* amorphous InGaZnO4 (cooled at 270 K/ps), O atom (bonded to 1 In, 1 Ga and 1 Zn; 3.14 Å from the defect) at an O vacancy (charge 0; the missing O was bonded to 1 In, 1 Ga and 1 Zn; nearest metals Ga at 1.6 Å, In at 2.4 Å, Zn at 2.5 Å, Zn at 2.8 Å and In at 3.0 Å): DFT (r2SCAN) (remark: not checked against measurements; a learned potential made the glass; it may ionize in a larger cell; with the core hole its sign may differ) initial-state contribution to the O 1s binding energy shift from the average over O atoms in the defect-free film -0.58 eV, initial-state O 1s core-level binding energy shift relative to the same atom in the defect-free structure -0.12 eV